Formula & Case & Theory & Remark & Result \\
\hline
reaction Ti(CH3)2Cp2* → Ti(cyclo[CCHCHCHCH])(CH3)2(Cp)* + H* on Si-terminated C49-TiSi2(021) (axes a < c < b) & - & rev-vdW-DF2 & this method missed its lab check; the barrier may be far too high, as the path may not begin at the reactant's lowest pose & activation barrier from the adsorbed reactant 1.48 eV; energy of the transition state relative to the gas-phase reactant 0.22 eV \\
amorphous phase of InGaZnO$_4$ (3 K/ps quench) & O atom (bonded to 3 In and 1 Ga; 3.27 Å from the defect) at interstitial H (charge -1; as a hydroxyl; nearest metals Ga at 2.4 Å, Ga at 2.4 Å, In at 2.6 Å, In at 2.7 Å and In at 2.9 Å) & r2SCAN & such values missed their lab check; a learned potential made the glass; metals trap two of the electrons, and in HSE06 such forms are almost never as stable as charge +1 & quadrupole coupling C_Q of ¹⁷O 1.49 MHz; field-gradient asymmetry η 0.34 \\